Ag(110) [Fm-3m] deposited on FeAl6(001) [Cmcm] was studied in r2SCAN+rVV10, where its W_sep equals 2.40 J/m², its shortest nearest-neighbor distance across the interface equals 2.49 Å and its work function difference (film minus the substrate) equals 0.14 eV.
valentinite-type Sb2O3(100) covered by TiAl(101) was studied in r2SCAN+rVV10 (remark: this method failed its lab check), where its W_sep equals 0.81 J/m², its work of adhesion (capped at twice the metal surface energy) equals 0.81 J/m² and its Young contact angle θY equals 127 degrees.